C₁₂H₁₈S₆ (R3̄) by r2SCAN+rVV10 => effective hole mass parallel to the ab plane 5.4 m_e, c-axis hole effective mass 10 m_e
NbAsO₄ (P1̄) by r2SCAN+rVV10 => m_h* at 27° from [11̄1̄] 1.3 m_e, m_h* at 5° from [111̄] 4.5 m_e, m_h* at 24° from [101] 5.2 m_e